According to r2SCAN, the (20-1) surface of Sc7Pt2S2 [C2/m] has a specific surface energy of 0.92 J/m2.